* SrTi2O5 in Cmcm, #63, negative charge carriers (e⁻): HSE06 with spin–orbit coupling Seebeck coefficient S at T = 600 K and doping concentration 1e+18 cm⁻³ -713 uV/K, Seebeck coefficient S at T = 600 K and doping concentration 1e+19 cm⁻³ -515 uV/K, Seebeck coefficient S at T = 600 K and doping concentration 1e+20 cm⁻³ -318 uV/K, Seebeck coefficient S at T = 600 K and doping concentration 1e+21 cm⁻³ -135 uV/K